r²SCAN+rVV10 predicts that one H2O molecule in amorphous SiO2 (at one cell's bottleneck, centred 2.11 Å from the nearest atom of the undisturbed glass, closest contact H to O 1.79 Å, at the transition state) (remark: a learned potential made the glass) has a 7th highest harmonic eigenfrequency of the guest with the glass immobilised of 320 cm^-1 and a 8th highest harmonic eigenfrequency of the guest with the glass immobilised of 160 cm^-1.